Calculated properties

formula & symmetry & system & theory & remark & result \\
\hline
a single Ru adatom on Ru(0001) with Mg in a quarter of its top layer & - & - & r2SCAN+rVV10 & this method missed its lab check on metal adatoms; the slab's magnetism may be an artefact; the added element's arrangement is assumed & adatom adsorption energy, E$_{ads}$ = E(slab+atom) − E(slab) − E(atom) -5.801 eV \\
SnYZn & P6$_3$/mmc, #194 & r²SCAN geometry & r2SCAN + Boltzmann transport with a constant mean free path & not checked against measurements & transverse orbital magnetoresistance Δρ/ρ at Bλ = 100 T nm (averaged over three axes) 2.0 %; transverse orbital magnetoresistance Δρ/ρ at Bλ = 1000 T nm (averaged over three axes) 54 %; ordinary (orbital) longitudinal magnetoresistance averaged over three axes at a field–mean-free-path product of 100 T nm 0.57 %; ordinary (orbital) longitudinal magnetoresistance averaged over three axes at a field–mean-free-path product of 1000 T nm 5.6 % \\
the reaction CNH2* → NH2* + C* on Si-terminated tetragonal MoSi2(112) & - & - & optB88-vdW//rev-vdW-DF2 & the same calculation in rev-vdW-DF2 missed its lab check & forward activation barrier from the adsorbed reactant 1.05 eV \\
gaseous IrH(PF3)4 & - & - & PBE0-D3(BJ) & - & dipole moment 0.45 D; HOMO level -7.84 eV; theoretical ε$_{LUMO}$ − ε$_{HOMO}$ 7.05 eV; ZPE correction to the electronic energy 134.9 kJ mol⁻¹; S°(298 K) 625 J/(mol K); harmonic wavenumber of the strongest infrared band 873 cm^-1 \\
C-doped InP (F-43m, 7.3×10²⁰ cm⁻³, 3.7% of P sites substituted) & - & neutral dopants in a periodic supercell, lattice constants fixed at the undoped r2SCAN+rVV10 values, without SOC & HSE06 on r2SCAN geometries & not checked against measurements & band velocity at the Fermi surface normalized to the undoped band's (corrected for the dopant array's band folding) 0.99; unfolded-band spectral weight at k$_F$ 98 %; C contribution to the band at the Fermi level 3.1 %; replaced-atom character of the undoped band at the Fermi surface 2.7 % \\
hexagonal boron nitride & - & substitutional Zn on the B site & DD-RSH-CAM & this method missed its lab check on levels & FWHM at 300 K of the luminescence from electron capture by a centre of charge 0 0.72 eV \\
Al3Sc & - & (112) surface, L12 structure, unreconstructed, vicinal to (111), lowest-energy edge termination in PBEsol at midway chemical potentials, whose least coordinated atom is Sc with 7 neighbours, with 0.33 more Sc atoms per period than the crystal and its terraces would have & DFT (PBEsol) & not checked against measurements & work function Φ 3.88 eV \\
single Na atom on freestanding 1H-MoS$_2$ monolayer with one S vacancy in the top S layer & - & - & HSE06+rVV10 on r2SCAN+rVV10 geometries & the same calculation in r2SCAN+rVV10 missed its lab check & binding energy at the most stable site, relative to the free atom (positive = bound) 2.63 eV; energy of the transition state for crossing the sheet, with the free atom as zero 4.85 eV; energy change from an adatom on the pristine sheet to the most stable site -1.16 eV; saddle-point energy for permeation through the sheet, relative to an adatom on the pristine sheet 6.32 eV \\
gas-phase reaction SeH(SMe) → Se + MeSH & - & - & ωB97M-V//PBE0-D3(BJ) & not checked against measurements; the saddle lies below the separated products; the products need a change of spin & one-step enthalpic barrier at 298 K 145.6 kJ mol⁻¹; activation Gibbs energy ΔG‡ at 298 K and 1 bar for a single step 147 kJ mol⁻¹; activation Gibbs energy ΔG‡ at 500 K and 1 bar for a single step 148 kJ mol⁻¹; activation Gibbs energy ΔG‡ at 700 K and 1 bar for a single step 150 kJ mol⁻¹ \\
Si(100)-(2×1), with one H on each dimer atom & - & GeCl4 adsorbed, 1.18 nm² cell & transition-state theory on ωB97M-V//r2SCAN+rVV10 & not checked against measurements & log10 of the rate coefficient for molecular desorption in s⁻¹ at 150 °C 11.9; log10 of the rate coefficient for molecular desorption in s⁻¹ at 250 °C 12.7 \\
amorphous Si$_3$N$_4$, surface groups: 4.3 NH$_2$/nm² + 4.3 NH/nm² & - & reaction [C5H7O2]* + WF6 → F* + [C5H7O2]WF5 at a full inhibitor layer of acetylacetone (enol) (bound by Hacac + NH2* → C5H7O2* + NH3; 3.4 per nm²), in-plane cell area 1.16 nm² & r2SCAN+rVV10 & not checked against measurements; a higher saddle may lie on the way; an unconfirmed saddle; its edge-sharing tetrahedra may be unusually reactive; one patch of a glass that a learned potential made; the slab has a lower form & apparent barrier (transition state vs. separated reactants) 2.55 eV; activation barrier from the adsorbed state 2.88 eV \\
amorphous indium gallium zinc oxide with an atomic ratio of In:Ga:Zn = 2:1:1 & - & Zn atom (neighbours O at 1.91, 2.02, 2.02 and 2.08 Å; nearest metal In at 3.10 Å; 2.41 Å from the defect) at interstitial H (charge +1; as a hydroxyl; nearest metals Zn at 2.4 Å, In at 2.6 Å, Zn at 2.6 Å, Ga at 2.7 Å and In at 2.8 Å) & DFT (r2SCAN) & such values missed their lab check; a learned potential made the glass; includes a lasting rearrangement of the glass & C_Q(⁶⁷Zn) 21.7 MHz; electric field gradient asymmetry parameter 0.54 \\
cristobalite-like GeSe2 & I-42d & Sb on Ge's site & DD-RSH-CAM & - & nearest-neighbor Sb-Se distance (charge state +1) 2.49 Å; Δr(Sb) from the lattice site, q = +1 0.01 Å; nearest-neighbor Sb-Se distance (charge state 0) 2.56 Å; Δr(Sb) from the lattice site, q = 0 0.33 Å; nearest-neighbor Sb-Se distance (charge state -1) 2.62 Å; Δr(Sb) from the lattice site, q = -1 0.60 Å \\
e + SiH$_2$Cl$_2$ → Cl + SiH$_2$Cl+ + 2e (dissociative ionization, gas phase) & - & - & r2SCAN-D4//ωB97X-D3(BJ) & not checked against measurements & E$_{th}$ (thermochemical, 0 K) 12.65 eV \\
ligand redistribution AlF$_3$(g) + Zn(C$_2$H$_5$)$_2$(g) → Al(C$_2$H$_5$)F$_2$(g) + Zn(C$_2$H$_5$)F(g) & - & - & PBE0-D3(BJ)//ωB97X-D3(BJ) & not checked against measurements & ΔH$_{rxn}$ at 298 K 46.2 kJ mol⁻¹ \\
α-cristobalite SiO2(101) with 4.9 single silanols per nm² & - & reaction O-SiH3* + NH2 → O-SiH2* + NH3 (hydrogen abstraction by a radical; following O-H* + SiH3(NiPr2) → O-SiH3* + HNiPr2; the grafted Si is bonded to one O of the surface), 1.63 nm² cell & HSE06-D3(BJ)//r2SCAN+rVV10 & not checked against measurements; depends by tenths of an eV on whether the radical is hydrogen-bonded; depends on whether the radical takes a hydrogen bond & activation energy from the adsorbed state 0.22 eV; ΔE‡ relative to separated reactants -0.25 eV; reverse activation barrier E$_a$,r with respect to the adsorbed products 1.16 eV; effective barrier with desorption included (largest climb from any state to a later one along the reaction path) 0.58 eV \\